Simulation summary

Compound, Space group, System, Method, Remark, Result, measured
Au3In3Sb, "R-3, No. 148", -, MACE-MPA-0 (machine-learned potential), -, bulk modulus B_0 49 GPa, -
SrMg2Y, "P4/mmm, No. 123", "neutral strontium vacancy (V(Sr)), 32-site supercell", BEEF-vdW, -, average DOS within approximately ±0.4 eV of the Fermi level 0.994 states/eV per atom, -
Al5NP4, "I-4, No. 82", "neutral aluminum vacancy (V(Al)) (next to 1 N), relative to the pure elements, supercell of 30 atoms", LAK, doubtful: it includes the strain energy of another functional's geometry, E_form 5.2 eV, -
(100)-oriented Ti5PdSb2 surface, "I4/mcm, No. 140", film 10.4 angstroms in thickness, HSE06, -, work function 4.3 eV, -
langasite-type Ba3Ga3Si2NbO14, -, "antimony replacing silicon (Sb(Si)), 1 in every 4 substituted", r²SCAN, -, total spin moment m_s of the cell 1 μ_B; maximum atom-resolved spin moment 0.261 μ_B, -
Ba3W2O9, "R-3c, No. 167", "scandium replacing barium (Sc(Ba)), 1 in every 6 substituted", r²SCAN, -, total spin moment m_s of the cell 1 μ_B; maximum atom-resolved spin moment 0.182 μ_B, -
MoRu2Ni, Imm2, "(100) surface, 5.4 Å film", PBEsol, -, work function 4.5 eV, -
La2Pd3NiGa2, "P3m1, No. 156", "neutral gallium-on-palladium antisite defect (Ga(Pd)) (site 1 of 3), 32-site supercell", r2SCAN+rVV10, -, average DOS within approximately ±0.4 eV of the Fermi level 0.594 states/eV per atom, -
Ni8Zn3Hg3Ge2, "Amm2, No. 38", -, OFR2, -, average DOS within approximately ±0.4 eV of the Fermi level 0.582 states/eV per atom, -
Ta2MoSi2C5, "P3m1, No. 156", -, HISS, -, average DOS within approximately ±0.4 eV of the Fermi level 0.323 states/eV per atom, -
Rh3Sn, "Pm-3m, No. 221", "zinc replacing tin (Zn(Sn)), 25% Zn doping", WC, -, average DOS within approximately ±0.4 eV of the Fermi level 1.131 states/eV per atom, -
HfZr2N2O3, "Cm, No. 8", -, HSE06, -, computed maximum gap around the Fermi energy 4.115 eV; computed energy gap between occupied and unoccupied states 4.115 eV, -
EuGa, "C2/m, No. 12", -, HSE06, -, magnetic moment per atom 3.5 μB per atom, -
(100)-oriented Pt2PdB surface, "Cmcm, No. 63", film 8.4 angstroms in thickness, PBEsol, -, surface formation energy 2.0 J m⁻², -
Rh3Ni4, -, "(001)-oriented film, parent-cubic {100} orientation, thickness of about 12 Å, with replacement of the outermost rhodium by cobalt", PBEsol, doubtful, average DOS within approximately ±0.2 eV of the Fermi level 1.439 states/eV per atom; maximum atom-resolved spin moment 1.948 μ_B, -
PdAuAgIn, I-4m2, "(100) surface, 10.4 Å film", PBEsol, doubtful, average DOS within approximately ±0.2 eV of the Fermi level 0.411 states/eV per atom, -
YAuO, P4/nmm, "(100) surface, 7.6 Å film", SG4, doubtful: it includes the strain energy of another functional's geometry, surface formation energy 1.0 J m⁻², -
MoSi2-type Ti2Pd, I4/mmm, "Zr substituting for Ti, 1 in 18", PET-MAD-S 1.6 (machine-learned potential), -, substitution energy E_sub 0.2 eV, -
MnCo2Se6, C2/m, -, HSE06, doubtful: it includes the strain energy of another functional's geometry, enthalpy of formation -0.3 eV atom⁻¹, -
SrTl2O2, R-3m, "Hg substituting for Tl, 1 in 14", vdW-DF2, doubtful: it includes the strain energy of another functional's geometry, substitution energy E_sub 1.7 eV, -
(001)-oriented FeZn2 surface, "Cmcm, No. 63", film 10.5 angstroms in thickness, r2SCAN+rVV10, -, magnetic moment per atom 0.9 μB per atom, -
LaYAu4, "P4/mmm, No. 123", -, r2SCAN+rVV10, -, average volume per atom 22 Å³ per atom, -
CsRbHgF6, "P3m1, No. 156", "neutral fluorine vacancy (V(F)) (3-fold site), relative to the pure elements, supercell of 27 atoms", PET-MAD-S 1.6 (machine-learned potential), "doubtful: the cells may differ in a second way, such as a distortion that only some of them made, so their differences needn't come from the stated change", E_form 0.4 eV, -
chalcopyrite MgGeP2, -, "selenium replacing germanium (Se(Ge)), 25% Se doping", HLE16, -, computed maximum gap around the Fermi energy 0.729 eV; computed energy gap between occupied and unoccupied states 0.729 eV, "undoped MgGeP2 (sphalerite, F-43m): band gap = 2.0 eV"
Hf3VIr12, "P4/mmm, No. 123", "palladium replacing iridium (Pd(Ir)) (site 2 of 5), 1 in every 24 substituted", PBEsol, -, average DOS within approximately ±0.4 eV of the Fermi level 0.625 states/eV per atom, -
Zr2Pt3Se10, "C2/m, No. 12", "nanosheet, thickness of 2 layers", r2SCAN+D3(BJ), -, ionization potential (IP) 5.5 eV, -
Ca2AlTaO6, "P21/c, No. 14", -, HSE06, -, computed maximum gap around the Fermi energy 5.911 eV; computed energy gap between occupied and unoccupied states 5.911 eV, -
Co2Pd3Ni3, Cm, -, r²SCAN, -, average DOS within approximately ±0.4 eV of the Fermi level 1.000 states/eV per atom; spin polarization around the Fermi energy -71.94 %; maximum atom-resolved spin moment 2.114 μ_B, -
(110)-oriented Hg2STe surface, "I-42d, No. 122", film 4.4 angstroms in thickness, r²SCAN, -, EA 3.9 eV, -
Ga14Se7Bi2Te12, "P1, No. 1", middle pair, WC, -, computed maximum gap around the Fermi energy 0.834 eV; computed energy gap between occupied and unoccupied states 0.000 eV, -
Sn3TeO4Br2, "Amm2, No. 38", -, PBEsol, -, electron effective mass 0.32 m₀, -
(100)-oriented LaGaAl3 surface, "I4mm, No. 107", film 4.3 angstroms in thickness, PBEsol, -, surface formation energy 1.1 J m⁻², -